Calculations on face-centered cubic zirconium with r2SCAN yield a DOS within ~0.4 eV of EF of 1.409 states/eV per atom.

With PBEsol, we obtain for Sr2YO3 [C2/m] a DOS within ~0.4 eV of EF of 0.227 states/eV per atom.